DFT results

| Compound | Space group | Case | Method | Remark | Result |
|---|---|---|---|---|---|
| (001) MgF2 surface | Pa-3 | 4.9 Å thick film | DFT (PBE) | - | ionization potential 8.25 eV |
| (0001) Pt2Si3 surface | P63/mmc | 18.0 Å thick film | DFT (PBEsol) | - | surface energy 1.33 J/m2 |
| Bi2ZnS4 | I-42d | - | PBE0@PBE | doubtful: the k-points may have missed a band edge, or a crossing of bands | computed band gap 2.61 eV |
| ordered In0.25Ga0.75Te0.5Se0.5 | P3m1 | neutral point defect Ga_{In}, supercell size: 32 atoms, reference: pure elements | RPBE+D3 | doubtful: it includes the strain energy of another functional's geometry | formation energy -0.29 eV |
| ordered W0.25Mo0.75 | R-3m | neutral point defect Mo_{W}, W-rich environment, 32 atoms per supercell | DFT (PBEsol) | - | formation energy 0.01 eV |
| Ga4Te2SeS | - | sheet | PBE+D3(BJ) | doubtful | ionization potential 5.52 eV |
| ordered Cd0.25Hg0.75Te | Pm-3m | - | DFT (PBEsol) | - | density of states within about 0.4 eV of the Fermi level 0.459 states/eV per atom |
| PtAu | P4/mmm | - | WC | doubtful | density of states within about 0.4 eV of the Fermi level 0.810 states/eV per atom |